| crystal | space group | theory | shortest distance from Si to its first shell of neighbours [Å] | longest distance from Si to its first shell of neighbours [Å] |
|---|---|---|---|---|
| Co3Ni2Si10 (cobalt nickel silicide) | C2/m | PBE | 2.294 | 2.723 |
| PtCoGeSi | Pm | PBEsol | 2.274 | 2.765 |
| GeSi3C3Sn | Cm | PBEsol | 1.913 | 1.993 |